tetragonal aluminum rhodium oxide (AlRh2O6) in P42/mnm, No. 136 | DFT (r2SCAN) | mean Bader charge (Al) 2.59 e | mean Bader charge (Rh) 1.78 e | mean Bader charge (O) -1.03 e
tetragonal Ba2PdIn7 intermetallic in P-4m2, No. 115 | DFT (r2SCAN) | density 6.85 g/cm³
Hg4CdSe5 in P3m1 | r2SCAN+rVV10 | bulk modulus 53 GPa
rhombohedral TlSeO4 in R-3, No. 148 | DFT (r2SCAN) | electron density of states mass 0.73 m_e | effective density of conduction states at 300 K 1.6e+19 per cm³ | distance to the next conduction band 2.42 eV | hole mass 7.1 m_e | hole density of states mass 19 m_e | effective density of valence states at 300 K 2.1e+21 per cm³
RbAuPaTe3 in Cmcm | hybrid DFT (HSE06) | calculated band gap 1.67 eV
orthorhombic Sr2Au3 intermetallic in Cmcm, No. 63 | DFT (r2SCAN) | electrons per atom (filled shells, Au 5d) 9.8 | band centre from the Fermi level (filled shells, Au 5d) -4.51 eV
monoclinic scandium molybdenum nitride (Sc5MoN6) in C2/m, No. 12 | DFT (r2SCAN) | largest spin moment within a sphere 1.17 μB
hexagonal MnFe3 intermetallic in P63/mmc, No. 194 | DFT (r2SCAN) | interband ε2 (0.5 eV) 60 | interband ε2 (0.75 eV) 57 | interband ε2 (1 eV) 45 | interband ε2 (1.25 eV) 35 | interband ε2 (1.5 eV) 33 | interband ε2 (2 eV) 33
Cd3ZnCl8 in R-3m | r2SCAN+rVV10 | field gradient Vzz (Cd) 2.80 ×10²¹ V/m² | field gradient's asymmetry (Cd) 0.12 | field gradient Vzz (Zn) 0.46 ×10²¹ V/m² | field gradient's asymmetry (Zn) 0.00 | quadrupole coupling size (Zn) 1.36 MHz | highest NQR line (Zn) 0.408 MHz
tetragonal Ti2Pd2Au2InAl in P-4m2, No. 115 | DFT (r2SCAN) | formation energy -0.56 eV per atom
rhombohedral strontium palladium germanide (SrPdGe2) in R-3m, No. 166 | DFT (r2SCAN) | mean Bader basin volume (Sr) 19.7 Å³ | mean Bader basin volume (Pd) 22.0 Å³ | mean Bader basin volume (Ge) 23.1 Å³
CsPN2 in C2/c | DFT (r2SCAN) | electron effective mass 0.45 electron masses
tetragonal ZrAg2 intermetallic in I4/mmm, No. 139 | DFT (r2SCAN) | volume 18.9 Å³ per atom
tetragonal cesium rubidium cadmium bromide (CsRb2CdBr5) in I4/mcm, No. 140 | r2SCAN+rVV10 | electron mass (in the ab plane) 0.51 m_e | electron mass (along c) 0.44 m_e
tetragonal CaPd4Cu2 intermetallic in I4/mmm, No. 139 | DFT (r2SCAN) (remark: metallic, and in good metals electrons carry most of the heat) | bulk over shear modulus 4.03 | longitudinal sound speed 4.37 km/s | transverse sound speed 1.89 km/s | mean sound speed 2.13 km/s | Debye temperature 253 K | minimum lattice thermal conductivity 0.72 W/(m K)
orthorhombic Y3RuZn2 intermetallic in Cmmm, No. 65 | DFT (r2SCAN) | permittivity at 633 nm (ε1) 0.96 | permittivity at 633 nm (ε2) 13